Calculated properties

Compound & Space group & System & Method & Volume [Å³/atom] \\
\hline
monoclinic In2KTlO2 & Cm & at a pressure of 6 GPa & PET-MAD-S 1.6 (machine-learned potential) & 19.2 \\
tetragonal ZnPt5 & P4/mmm & - & DFT-PBEsol & 14.7 \\